Computed values

| formula | case | method | electronic energy of the octet relative to the sextet [eV] |
|---|---|---|---|
| gaseous Cr(PF3)⁻ | sextet, anion of: (trifluorophosphine)chromium | ωB97M-V//ωB97X-D3(BJ) | 0.50 |